compound, symmetry, functional, result
magnesium platinum germanide MgPtGe, F-43m, r²SCAN, ratio of the second-greatest to the greatest of the three principal plasma energies 1; share of sunlight that a flat surface absorbs 25 %; transmittance of daylight through a film 10 nm thick 58 %; plasmonic quality −ε1/ε2 at 633 nm 2.56; reflectance at 633 nm 83 %; contrast of the reflectance between polarisations at 633 nm 0 points
Sc4NiIr2 intermetallic, R-3m, r²SCAN, ratio of the second-greatest to the greatest of the three principal plasma energies 1; share of sunlight that a flat surface absorbs 47 %; transmittance of daylight through a film 10 nm thick 35 %; plasmonic quality −ε1/ε2 at 800 nm 0.00; reflectance at 800 nm 57 %; contrast of the reflectance between polarisations at 800 nm 1 points